Calculated properties

Q: What does DFT (r2SCAN) give for V4Zr2Si3C3 (C2/c)?
A: The plasma frequency is 2.27 eV, the rms Fermi velocity is 1.92 ×10⁵ m/s, the resistivity times mean free path is 20.5 ×10⁻¹⁶ Ω m², the lowest plasma frequency is 1.84 eV, the highest plasma frequency is 2.68 eV and the resistivity times mean free path along best axis is 15.5 ×10⁻¹⁶ Ω m².